At the band alignment (HSE06, as a correction to r²SCAN) level, the (110) surface of cubic Sc2Ge2O7 (Fd-3m) (against: GaAs) shows a barrier height for electron injection from GaAs (HSE06) of 1.62 eV, a HSE06 VBO for holes coming from GaAs of 2.63 eV and a limiting energy barrier from GaAs at the lowest-energy facet with the HSE06 hybrid functional of 1.62 eV.
At the band alignment (HSE06, as a correction to r²SCAN) level, the (110) surface of cubic Lu2Si2O7 (Fd-3m) (against: GaAs) shows a barrier height for electron injection from GaAs (HSE06) of 3.83 eV, a HSE06 VBO for holes coming from GaAs of 1.80 eV and a limiting energy barrier from GaAs at the lowest-energy facet with the HSE06 hybrid functional of 1.80 eV.
At the band alignment (HSE06, as a correction to r²SCAN) level, the (110) surface of orthorhombic InAl2P3 (indium aluminum phosphide) (Cmc21) (against: GaAs) shows a barrier height for electron injection from GaAs (HSE06) of 0.59 eV, a HSE06 VBO for holes coming from GaAs of 0.59 eV and a lowest carrier injection barrier from GaAs calculated with the HSE06 hybrid functional of 0.59 eV.
According to band alignment (HSE06, as a correction to r²SCAN), the (110) surface of orthorhombic Sc2HfO5 (scandium hafnium oxide) (Cmcm) (against: GaAs) has a barrier height for electron injection from GaAs (HSE06) of 3.21 eV, a HSE06 VBO for holes coming from GaAs of 2.03 eV and a limiting energy barrier from GaAs at the lowest-energy facet with the HSE06 hybrid functional of 2.03 eV.
According to band alignment (HSE06, as a correction to r²SCAN), the (111) surface of Gd2MgHfO6 (P21/c) (against: GaAs) has a barrier height for electron injection from GaAs (HSE06) of 2.66 eV, a HSE06 VBO for holes coming from GaAs of 2.33 eV and a limiting energy barrier from GaAs at the lowest-energy facet with the HSE06 hybrid functional of 2.33 eV.
According to band alignment (HSE06, as a correction to r²SCAN), the (001) surface of YAlO3 (C2/c) has a barrier height for electron injection from GaAs (HSE06) of 3.16 eV, a HSE06 VBO for holes coming from GaAs of 2.55 eV and a limiting energy barrier from GaAs at the lowest-energy facet with the HSE06 hybrid functional of 2.55 eV.
At the band alignment (HSE06, as a correction to r²SCAN) level, the (010) surface of monoclinic LuHfTaO6 (lutetium hafnium tantalum oxide) (Pc) shows a barrier height for electron injection from GaAs (HSE06) of 0.26 eV, a HSE06 VBO for holes coming from GaAs of 3.41 eV and a limiting energy barrier from GaAs at the lowest-energy facet with the HSE06 hybrid functional of 0.26 eV.
At the band alignment (HSE06, as a correction to r²SCAN+U) level, the (010) surface of monoclinic CaLaNiTaO6 (Pc) (against: GaAs) (remark: about 0.4 eV less on a face of like energy) shows a barrier height for electron injection from GaAs (HSE06) of 2.04 eV.
According to band alignment (HSE06, as a correction to r²SCAN), the (110) surface of orthorhombic Gd2MgZrO6 (gadolinium magnesium zirconium oxide) (Ibca) (remark: from the mean of two faces 1.3 eV apart) has a barrier height for electron injection from GaAs (HSE06) of 2.72 eV, a HSE06 VBO for holes coming from GaAs of 1.03 eV and a limiting energy barrier from GaAs at the lowest-energy facet with the HSE06 hybrid functional of 1.03 eV.